Calculated properties

With r2SCAN+rVV10, we obtain for the reaction ZnEt2 → ZnEt* + Et* (dissociative adsorption) on bare Mo(110) facet (A = 1.12 nm² per surface cell) (remark: the saddle may be that of another motion) a Zn-C distance at the transition state (a bond that the reaction breaks) of 2.32 Å and a lower bound on the transition state's imaginary frequency of 44 cm-1.